Simulation summary

the reaction Co(tmeda)Cl2* + SiCl3* → Co(tmeda)Cl* + SiCl4* on Co/Si-terminated CoSi2(110), tmeda: tetramethylethylenediamine
functional: harmonic transition-state theory on optB88-vdW//rev-vdW-DF2
remark: the same calculation in rev-vdW-DF2 missed its lab check on barriers; a lower minimum lies just before the saddle; only an estimate, as no saddle converged; further bonds break past the saddle
common logarithm of the rate constant of the forward reaction in s⁻¹ per site, at 200 °C and unit coverages: 10.0
common logarithm of the rate constant of the forward reaction in s⁻¹ per site, at 300 °C and unit coverages: 10.6
common logarithm of the rate constant of the forward reaction in s⁻¹ per site, at 400 °C and unit coverages: 11.1